Computed values

Q: What does r²SCAN give for Va$_{Zn}^{×}$ in Zn$_{4}$CaSi$_{3}$ (P4/mmm) (supercell of 32 atoms)?
A: The mean outward NN displacement Δr around the defect is -0.060 Å and the maximum host-atom displacement is 0.111 Å.